Computed values

r2SCAN, harmonic gives B4 N1 Sc1 Y2 [P6_3/mmc, hexagonal] a lowest optical phonon at Γ (negative if imaginary) by r2SCAN of 80 cm⁻¹, a highest phonon at Γ without the LO shift by r2SCAN of 675 cm⁻¹, a lowest phonon among the waves that double the cell (negative if imaginary) by r2SCAN of 45 cm⁻¹, a most imaginary phonon (negative, or 0 if there is none) by r2SCAN of 0 cm⁻¹, a top of the phonon spectrum by r2SCAN of 694 cm⁻¹ and a mean phonon frequency by r2SCAN of 404 cm⁻¹.